Simulation summary

Calculations on tetragonal Na$_2$Mg$_2$AsBi (No. 99) with HSE06 yield a cell volume per atom of 25.8 Å^3/atom.

With PBEsol, we obtain for orthorhombic SnGe$_3$Si$_6$ (No. 44) (under biaxial strain of +1.5% in the (100) plane) a lowest q = 0 optical phonon frequency ν$_{opt}$ (minus sign if imaginary) of 53.12 cm⁻¹.